Calculated properties

CaMg2PdPt in Cmcm by r2SCAN+rVV10 -> calculated band-gap energy 0.00 eV
Al2B3N5 in I-4m2, at 2 gigapascals by DD-PBE0 -> calculated band-gap energy 4.26 eV
Ra4S3O in C2/m by HSE06 hybrid DFT -> calculated band-gap energy 2.94 eV
LuCr2Si2 in I4/mmm by HSEsol -> calculated band-gap energy 0.00 eV
cubic elpasolite Cs2NaYF6 by evGW0@r2SCAN -> calculated band-gap energy 11.07 eV
Mg2SnSe4 in I-42m by HSE06 hybrid DFT -> calculated band-gap energy 2.74 eV
rhombohedral perovskite BiAlO3, +1.6% (11-20) biaxial strain by r2SCAN meta-GGA -> calculated band-gap energy 3.43 eV
HfSn3O8 in P2 by r2SCAN+D3(BJ)-ATM -> calculated band-gap energy 3.03 eV
ScMo5 in C2/m by HSEsol -> calculated band-gap energy 0.00 eV
In3Al2NSb4 in Imm2 by HSE06 hybrid DFT -> calculated band-gap energy 0.00 eV
Mg2V4CN in P-3m1 by HSE06 hybrid DFT -> calculated band-gap energy 0.00 eV
NaBiHf2O6 in R3, +1% uniaxial strain along [11-20] by HSE06 hybrid DFT -> calculated band-gap energy 4.46 eV
Sr2CaSnTe2Se2 in P2/m, +3.6% [001]/[010] shear strain by DFT (PBEsol) -> calculated band-gap energy 1.57 eV
Ra2SrCaBr8 in C2/m by HISS -> calculated band-gap energy 5.62 eV
Pb2TiSiO6 in P4/mmm by HSE06 hybrid DFT -> calculated band-gap energy 1.96 eV
Pb2LaNbO6 in I4/m by HSE06 hybrid DFT -> calculated band-gap energy 2.57 eV